Calculated properties

According to r²SCAN+rVV10, the etch step (*O)3SiF + COF2(g) → (*O)2SiF2 + *OCOF (COF2 breaking the Si-O back bond) on low-cristobalite SiO2(101) carrying 4.9 single silanol (≡Si–OH) sites per nm² (lateral cell size: 1.63 nm²) (remark: charges from the smooth valence density) has a Bader effective charge of the reacting Si atom at the reaction's saddle point of 3.27 e, a Bader effective charge of the reacting O atom at the reaction's saddle point of -1.38 e, a Bader effective charge of the reacting C atom at the reaction's saddle point of 2.26 e and a Bader effective charge of the reacting F atom at the reaction's saddle point of -0.67 e.
According to r²SCAN+rVV10, the etch step (*N)2SiF2 + COF2(g) → (*N)SiF3 + *N(COF) (COF2 breaking the Si-N back bond; once the site has reacted with 1 HF; the site also has a dative bond to *NH2) on β-Si3N4(0001) with 6.0 × 10¹⁴ NH2/cm² and 6.0 × 10¹⁴ NH/cm² (lateral cell size: 1.50 nm²) (remark: charges from the smooth valence density) has a Bader effective charge of the reacting Si atom at the reaction's saddle point of 3.16 e, a Bader effective charge of the reacting N atom at the reaction's saddle point of -1.91 e, a Bader effective charge of the reacting C atom at the reaction's saddle point of 2.14 e and a Bader effective charge of the reacting F atom at the reaction's saddle point of -0.66 e.